{"compound": "six-coordinate site of α-AlF₃(01-12)", "system": "top Al atom (originally bonded to 6 F) carrying 2 acnac (the surface has 2 F fewer; acnac = 4-iminopent-2-en-2-olate), surface area of 1.92 nm² per cell", "method": "r²SCAN+rVV10", "remark": "a state may be metastable", "Bader charge of the Al atom [e]": 2.65, "total Bader charge of the ligands [e]": -1.57, "outward displacement of the Al atom [Å]": -0.01, "length of the Al atom's shortest bond to the surface [Å]": 1.81, "number of the Al atom's remaining bonds to the surface": 4}
{"compound": "surface-fluorinated α-Al₂O₃(0001), 10.2 F nm⁻²", "system": "top Al atom (originally bonded to 3 F and 3 O) carrying 1 OiPr (the surface has 1 F fewer), rebuilt surface, 1.37 nm² simulation cell", "method": "r²SCAN+rVV10", "remark": "the surface has many rebuilt forms, and lower ones may exist", "Bader charge of the Al atom [e]": 2.61, "total Bader charge of the ligands [e]": -0.81, "outward displacement of the Al atom [Å]": 0.03, "length of the Al atom's shortest bond to the surface [Å]": 1.74, "number of the Al atom's remaining bonds to the surface": 5}